ZrWGe$_{4}$ (10$\bar{1}$2) surface (P6$_{4}$22) by r²SCAN → work function Φ 4.57 eV
CaIrO$_{3}$ (Pnma) by r²SCAN → density ρ 8.15 g/cm3, ΔE vs. competing phases 39 meV/atom, cohesive energy (E$_{coh}$) 5.41 eV atom⁻¹, electronic DOS g(E$_{F}$) 0.32 per eV per atom
Sr$_{5}$Mn$_{5}$O$_{13}$ (P4/m) by r²SCAN+U → E$_{f}$ -2.59 eV atom⁻¹
Ag$_{23}$CuS$_{8}$Br$_{8}$ (001) surface (Cm) by r²SCAN → E$_{surf}$ 0.22 J/m²
Ba2ZnH6 (P-3m1) by r²SCAN+rVV10 → atomic volume 13.1 Å3/atom
VMo$_{7}$PdAu$_{3}$ (P2/m) by r²SCAN → E$_{f}$ -0.02 eV atom⁻¹
Sc$_{10}$Ge$_{6}$N (P$\bar{3}$1m) by r²SCAN → E$_{f}$ -1.09 eV atom⁻¹
MgCr$_{3}$N$_{4}$ (100) surface (P2$_{1}$/m) by r²SCAN → work function Φ 3.82 eV
NaPrO2 (I41/amd) by r²SCAN+rVV10 → density ρ 5.19 g/cm3, ΔE vs. competing phases -80 meV/atom
RuPd (R$\bar{3}$m) by r²SCAN → density ρ 12.12 g/cm3, cohesive energy (E$_{coh}$) 5.13 eV atom⁻¹, electronic DOS g(E$_{F}$) 0.872 per eV per atom
AgCu$_{3}$Al$_{4}$O$_{8}$ (R$\bar{3}$m), N$_{\mathrm{O}}$ by r²SCAN, against HSE06's band edges → dopant acceptor level above the VBM 0.68 eV, deepest defect transition level, from the nearer of the VBM and CBM 0.68 eV
K$_{2}$Si$_{2}$O$_{5}$ (Pccn) by HSE06 → computed electronic band gap 6.29 eV
CaNiZn2 (Cmcm), (010) surface by RPBE (remark: on (010), next to Ca, Ni and Zn) → RPBE activation energy for N$_{2}$ dissociation from the gas phase 1.70 eV, dissociation barrier of adsorbed N$_{2}$ (RPBE) 1.88 eV, E$_{TS}$ for N$_{2}$ dissociation in RPBE 1.7 eV, dissociative chemisorption energy of N$_{2}$ with fragments on neighbouring sites at the RPBE level 0.21 eV
Y$_{2}$Ge$_{3}$Te$_{6}$ (C2/m) by r²SCAN+rVV10 → density ρ 5.70 g/cm3, ΔE vs. competing phases 81 meV/atom, cohesive energy (E$_{coh}$) 3.97 eV atom⁻¹
Zn(NH$_{2}$)F (Pmm2) by r²SCAN → modulus of rigidity 10 GPa, elastic modulus (E) 28 GPa
YCo2B4 (Immm) by r²SCAN → net magnetic moment μ 0.00 Bohr magnetons per atom
MnTi$_{2}$O$_{6}$ (P4$_{2}$/mnm), element: O by r²SCAN+U → E$_{f}$(V_O) at the surface -0.21 eV
AuTaN2 (R-3m) by r²SCAN → net magnetic moment μ 0.00 Bohr magnetons per atom
Co$_{7}$Al$_{3}$ (100) surface (C2/m) by r²SCAN → work function Φ 4.40 eV
Ni$_{4}$Al$_{3}$Ge (110) surface (Im$\bar{3}$m), no spin by r²SCAN → E$_{surf}$ 1.41 J/m²
FeZr$_{6}$Br$_{12}$ (10$\bar{1}$1) surface (R$\bar{3}$) by RPBE (remark: relaxed again to a c axis 12% longer than its try's) → E$_{ads}$ of H$_{2}$O (RPBE) -0.51 eV
CaPd$_{4}$Al (201) surface (Cmmm) by r²SCAN → E$_{surf}$ 1.38 J/m²
Zr$_{2}$Sb (I4/mmm) by r²SCAN → density ρ 7.42 g/cm3, ΔE vs. competing phases -26 meV/atom, cohesive energy (E$_{coh}$) 5.39 eV atom⁻¹, electronic DOS g(E$_{F}$) 0.64 per eV per atom
Cu$_{3}$Sn$_{2}$Ta$_{2}$O$_{12}$ (100) surface (Pn$\bar{3}$) by r²SCAN+U (remark: may be polar) → E$_{surf}$ 1.53 J/m²
ordered Ga$_{0.25}$Al$_{0.75}$As$_{0.5}$P$_{0.5}$ (C2), Si$_{\mathrm{P}}$ by r²SCAN, against HSE06's band edges → acceptor energy level E$_{A}$ measured from the top of the valence band 0.26 eV, deepest defect transition level, from the nearer of the VBM and CBM 0.26 eV, acceptor-related photoluminescence band maximum ħω_max 1.78 eV, classical capture barrier 6.76 eV
Na$_{8}$Ag$_{3}$Cd (P422) by r²SCAN+rVV10 → net magnetic moment μ 0.00 Bohr magnetons per atom
LiAu$_{5}$ (P6/mmm) by r²SCAN → modulus of rigidity 27 GPa, elastic modulus (E) 75 GPa
Sm$_{3}$Al$_{3}$V$_{2}$O$_{12}$ (Ia$\bar{3}$d), v$_{\mathrm{Al}}^{×}$ by r²SCAN (remark: 4f moments left out) → net moment change per monovacancy (ΔM$_{vac}$) -3 μ_B
high-temperature BaSiO$_{3}$ by HSE06 → computed electronic band gap 6.35 eV
Nd$_{2}$CoO$_{4}$ (I4/mmm) by HSE06 (remark: 4f moments left out) → net magnetic moment μ 0.00 Bohr magnetons per atom
K$_{2}$Na$_{2}$Hg$_{3}$MoS$_{8}$ (P2) by r²SCAN+rVV10 → net magnetic moment μ 0.00 Bohr magnetons per atom
PtSnI6 (R-3), (11-26) surface by r²SCAN+rVV10 → E$_{surf}$ 0.27 J/m²